DFT results

2H-SnS2 (space group P-3m1), sheet, 2 layers
functional: PBEsol+D3(BJ)
electron affinity: 5.27 eV
measured: SnS2 (P-3m1): electron affinity 4.16 eV (single crystal, 300 K, slight surface contamination, possible band bending, XPS and IPES)

Ga3PAsSb(100) surface (space group #44), thickness t = 4.0 Å
functional: DFT-PBE
electron affinity: 3.90 eV